Calculated properties

compound, case, functional, remark, quadrupole coupling C_Q of ¹⁷O [MHz]
amorphous In-Ga-Zn-O (In:Ga:Zn = 1:3:2), "O atom (bonded to 3 Ga at 1.87 to 1.88 Å), defect-free, melt-quenched sample 4", LAK on r²SCAN geometries, such values missed their lab check; a learned potential made the glass, 5.46
amorphous In-Ga oxide (In:Ga = 3:1), "O atom (bonded to 4 In; 2.86 Å from the defect) at an O vacancy holding two H (charge 0; as two H on metals; the missing O was bonded to 2 In and 2 Ga; nearest metals Ga at 2.1 Å, In at 2.1 Å, Ga at 2.2 Å, In at 2.5 Å and Ga at 3.3 Å)", HSE06 on r²SCAN geometries, such values missed their lab check; a learned potential made the glass, 1.72
amorphous Ga2O3, "O atom (bonded to 3 Ga at 1.86 to 1.89 Å), defect-free, melt-quenched sample 3", r²SCAN with semicore states, such values missed their lab check; a learned potential made the glass, 5.42
amorphous In-Ga-Zn oxide (In:Ga:Zn = 4:1:1), "O atom (bonded to 2 In and 1 Ga; to 3 In and 1 Ga without the defect; 2.80 Å from the defect) at an O vacancy holding two H (charge 0; as two H on metals; the missing O was bonded to 2 In, 1 Ga and 1 Zn; nearest metals Ga at 2.0 Å, In at 2.4 Å, Zn at 2.4 Å, In at 2.5 Å and In at 3.2 Å)", HSE06 on r²SCAN geometries, such values missed their lab check; a learned potential made the glass, 4.97
amorphous In-Ga-Zn-O (In:Ga:Zn = 5:1:3), "O atom (bonded to 2 In and 2 Zn; 3.40 Å from the defect) at an O vacancy (charge +2; the missing O was bonded to 2 In, 1 Ga and 1 Zn; nearest metals In at 2.3 Å, In at 2.3 Å, Zn at 2.5 Å, Ga at 2.9 Å and In at 3.3 Å)", HSE06 on r²SCAN geometries, such values missed their lab check; a learned potential made the glass; the structure isn't a minimum in HSE06; includes a lasting rearrangement of the glass, 3.60
amorphous InGaZnO4, "O atom (bonded to 2 In and 2 Zn at 1.91 to 2.28 Å), defect-free, melt-quenched sample 6", r²SCAN with semicore states, such values missed their lab check; a learned potential made the glass, -2.74
amorphous In-Zn-O with In:Zn = 5:1, "O atom (bonded to 4 In; 2.79 Å from the defect) at interstitial H (charge +1; as a hydroxyl; nearest metals In at 2.6 Å, In at 2.7 Å, In at 2.7 Å, In at 2.8 Å and In at 3.0 Å)", HSE06 on r²SCAN geometries, such values missed their lab check; a learned potential made the glass, -1.39
amorphous In-Ga-Zn-O (In:Ga:Zn = 1:2:1), "O atom (bonded to 2 In and 1 Ga; 3.57 Å from the defect) at an O vacancy (charge 0; the missing O was bonded to 3 In; nearest metals In at 1.8 Å, In at 2.0 Å, In at 2.6 Å, Ga at 3.4 Å and Ga at 4.0 Å)", HSE06 on r²SCAN geometries, such values missed their lab check; a learned potential made the glass; includes a lasting rearrangement of the glass, 4.96